Simulation summary

A kink in the [11̄1]-directed step bounding the (110) terrace of tungsten [Im3̄m] (modeled as a stepped and kinked (15 10 3̄) surface, not reconstructed, inter-kink distance = 10.0 Å, terrace width = 8.8 Å) was studied in PBEsol (remark: not checked against measurements; depends on the convention for the step's length, here its perpendicular projection), where its kink formation energy (one of two distinct kink types) equals 605 meV.

A kink in the step along [1-11] on the (110) surface of Ta [Im-3m] (unreconstructed, from the vicinal (13 11 -4) and (11 7 -2) surfaces with kinks 9.5 and 7.6 Å apart and terraces 9.6 and 9.0 Å wide, mean of its two sorts of kink) was studied in r2SCAN+rVV10 on rescaled PBEsol geometries (remark: this method missed its lab check; not converged with the slab's thickness or the k-mesh), where its kink energy equals 102 meV, its estimated mean separation of thermally excited kinks (25 °C, independent-kink approximation) equals 7.8 nm, its estimated mean separation of thermally excited kinks (200 °C, independent-kink approximation) equals 2.0 nm and its estimated mean separation of thermally excited kinks (400 °C, independent-kink approximation) equals 1.1 nm.

A kink in the A step (close-packed, with a square microfacet) on the (111) surface of Ni [Fm-3m] (unreconstructed, from the vicinal (9 7 13) surface with kinks 6.1 Å apart and terraces 8.2 Å wide) was studied in r2SCAN+rVV10 on rescaled PBEsol geometries (remark: this method missed its lab check), where its kink energy equals 174 meV, its estimated mean separation of thermally excited kinks (25 °C, independent-kink approximation) equals 110 nm, its estimated mean separation of thermally excited kinks (200 °C, independent-kink approximation) equals 9.0 nm and its estimated mean separation of thermally excited kinks (400 °C, independent-kink approximation) equals 2.7 nm.